Relaxed structures from a DFT study of the gas-phase protolysis IrCl(CO)3 + CH3CH(CH3)OH → Ir(CH3CH(CH3)O)(CO)3 + HCl

They can include metastable forms and fragments. Learned potentials proposed many of the starting structures.

A free molecule (6 C, 7 H, 1 Ir and 4 O atoms, singlet), relaxed in ωB97X-D3(BJ):
18
pbc="F F F"
Ir -1.101 0.755 -1.344
C 1.107 -2.028 1.033
H 1.295 -2.22 2.102
H 0.484 -2.841 0.633
H 2.071 -2.038 0.5
C 0.417 -0.683 0.827
H -0.547 -0.709 1.379
C 1.257 0.472 1.371
H 0.748 1.437 1.215
H 1.451 0.354 2.45
H 2.222 0.512 0.841
O 0.177 -0.525 -0.558
C -2.252 1.927 -2.236
O -2.953 2.652 -2.781
C -1.936 1.252 0.321
O -2.456 1.564 1.28
C -0.24 0.218 -3.036
O 0.259 -0.1 -3.998

An intermediate (6 C, 1 Cl, 8 H, 1 Ir and 4 O atoms, singlet), relaxed in ωB97X-D3(BJ):
20
pbc="F F F"
Ir -1.3 0.696 -1.163
C -0.05 0.483 -2.784
O 0.087 0.356 -3.907
C -2.524 0.914 0.288
O -3.266 1.051 1.137
C -2.707 0.651 -2.365
O -3.573 0.614 -3.108
Cl 2.202 0.525 -1.885
C 0.426 -1.607 0.715
H -0.521 -1.806 0.19
H 1.256 -1.772 0.011
H 0.519 -2.323 1.547
C 0.46 -0.181 1.244
H -0.406 -0.001 1.903
C 1.745 0.162 1.98
H 1.73 1.206 2.326
H 1.864 -0.496 2.855
H 2.614 0.022 1.318
O 0.303 0.77 0.153
H 1.139 0.735 -0.453
